DFT results

compound, system, method, remark, result
"slab model of the antipolar orthorhombic Pbca HfO2 (001) surface (free-standing, 6 cation layers)", "indexed on a 10.0 × 5.2 × 5.0 Å cell, with 5 H2O taken up on each face per 52 Å² cell", PBEsol on r2SCAN+rVV10 geometries, the same calculation in r2SCAN+rVV10 missed its lab check, "surface energy γ (mean of both faces, relative to the crystal and free H2O at 0 K) -0.33 J m-2; ΔE per adsorbed H2O with respect to the clean film (negative when adsorption is favored) -1.361 eV"
isolated slab with 8 metal-atom layers built from bulk P21/c ZrO2 in the (-101) orientation, with 3 H2O taken up on each face per 35 Å² cell, r2SCAN+rVV10, this method missed its lab check, "surface energy γ (mean of both faces, relative to the crystal and free H2O at 0 K) -0.28 J m-2; ΔE per adsorbed H2O with respect to the clean film (negative when adsorption is favored) -1.424 eV"
unsupported (100) nanosheet comprising 6 cationic layers of orthorhombic Pbcn-Hf0.5Zr0.5O2, "indexed on a 4.9 × 5.7 × 5.2 Å cell, Hf and Zr in alternate planes, in-plane lattice relaxed, with areas as cut, bare", HSE06 on r2SCAN+rVV10 geometries, not checked against measurements, surface energy γ (mean of both faces) 1.78 J m-2; energy difference E − E_m (m: bulk monoclinic P21/c phase) 634.3 meV per cation; energy of the uncleaved crystal above the bulk monoclinic phase (space group P21/c) 84.1 meV per cation; magnitude of the vacuum-level offset between the two faces 0.00 eV